First-principles data

crystal; space group; system; functional; remark; substitution energy [eV]
CaGa₄O₇; C2/c; C atom occupying an O lattice site (C_O) (site 1 of 4), site fraction 1/14; r2SCAN; -; 7.60
La₂Fe₂In; P4/mbm; Ag atom occupying an In lattice site (Ag_In), site fraction 1/6; r2SCAN; -; 1.03
YAgTe₂O₈; I4̄; Se atom occupying a Te lattice site (Se_Te) (site 1 of 2), site fraction 1/8; r2SCAN; -; 0.86
Sn₂Ge₅Si₅; P4̄m2; Ga atom occupying a Sn lattice site (Ga_Sn), site fraction 1/4; r2SCAN; -; -0.14
Si₅CGe₄; P1; Sb atom occupying a Ge lattice site (Sb_Ge) (site 4 of 4), site fraction 1/12; r2SCAN; -; 1.06
rock-salt NbC; Fm-3m; Mg substituting for Nb, 1 in 16; r2SCAN; doubtful; 1.93
TiMo₅IrAg; Pmm2; Au atom occupying an Ag lattice site (Au_Ag), site fraction 1/4; HSE06; -; -1.08
Ba₃SrTa₂O₉; P3̄m1; Y atom occupying a Ta lattice site (Y_Ta), site fraction 1/4; LDA; doubtful: it includes the strain energy of another functional's geometry; 5.06
In₄AlSb₅; I4̄; Ti atom occupying an Al lattice site (Ti_Al), site fraction 1/4; r²SCAN+D3(BJ)-ATM; doubtful; 0.77
CaCuO2; P4/mmm; S substituting for O, 1 in 16; LDA; doubtful: it includes the strain energy of another functional's geometry; 3.29
In₂GaAs₂Sb; P3̄m1; Ge atom occupying a Ga lattice site (Ge_Ga), site fraction 1/4; PBEsol; -; 0.25
MgAlB4; P6/mmm; Tl substituting for Al, 1 in 4; revTPSS; -; 5.09
Ba₂Zn₂O₂SeTe; P3m1; I atom occupying a Se lattice site (I_Se), site fraction 1/4; PET-OMat-S (machine-learned potential); -; 1.11
AgAlTe2; I-42d; W substituting for Ag, 1 in 8; r2SCAN; doubtful: a missing or small moment may come from starting with too little spin, or none; 5.11
BaPd2Al3; P6/mmm; Cu substituting for Pd, 1 in 12; vdW-DF-C09; doubtful: it includes the strain energy of another functional's geometry; 1.10
HfV₃Ga₂N₂; P3m1; C atom occupying a N lattice site (C_N) (next to 3 Hf and 3 V), site fraction 1/8; PBEsol; -; 1.34
Pt₂AgGa; P4/mmm; Al atom occupying a Ga lattice site (Al_Ga), site fraction 1/8; SOGGA; doubtful: it includes the strain energy of another functional's geometry; -0.90
Cd₄Hg₂S₅Se; P3m1; Al atom occupying a Hg lattice site (Al_Hg) (next to 1 S and 3 Se), site fraction 1/6; r2SCAN; -; -1.42
Zn2SiO4; I-42d; Na substituting for Si, 1 in 6; HSE06; doubtful: it includes the strain energy of another functional's geometry; 11.88
Ba₇Sr₄Ca; P3̄m1; Y atom occupying a Sr lattice site (Y_Sr) (site 1 of 2), site fraction 1/16; optB88-vdW; doubtful: it includes the strain energy of another functional's geometry; 1.13
BaCuSeF; P4/nmm; S substituting for F, 1 in 8; SevenNet-l3i5+D3(BJ) (machine-learned potential); -; 4.77
MgPt₂In; P4/mmm; Ag atom occupying a Pt lattice site (Ag_Pt), site fraction 1/16; optB88-vdW; doubtful: it includes the strain energy of another functional's geometry; 1.27
TiNbW₄N₆; Pmm2; C atom occupying a N lattice site (C_N) (site 1 of 4), site fraction 1/12; PET-OMAD-S (machine-learned potential); -; 0.82
TaRhAl₂; P4/mmm; Ti atom occupying a Ta lattice site (Ti_Ta), site fraction 1/8; r2SCAN; -; -0.42
Mg2NiGa8; Cmmm; Al substituting for Ga (site 2 of 3), 1 in 24; PET-OMAD-S (machine-learned potential); -; 0.09
Ag₂CuAl₄; R3m; Sn atom occupying an Al lattice site (Sn_Al) (next to 3 Ag, 6 Al and 3 Cu), site fraction 1/16; r²SCAN+rVV10; doubtful: it includes the strain energy of another functional's geometry; 0.69
NbRh₅Si; P4/mmm; Fe atom occupying a Rh lattice site (Fe_Rh) (11-fold site), site fraction 1/20; PBEsol; -; 0.89
cubic perovskite strontium ferrate(IV); -; Ru atom occupying a Sr lattice site (Ru_Sr), site fraction 1/8; PBEsol; -; 7.12
NaHgPbSb; F-43m; Bi substituting for Sb, 1 in 8; HSE06; -; -0.06
α-germanium telluride; -; In atom occupying a Ge lattice site (In_Ge), site fraction 1/27; MACE-MPA-0 (machine-learned potential); -; -0.28
3R-MoS2; R3m; Bi substituting for Mo, 1 in 12; rVV10; -; 5.35
beta-silver aluminate; -; Zn atom occupying an Al lattice site (Zn_Al), site fraction 1/8; HSE06; -; 6.47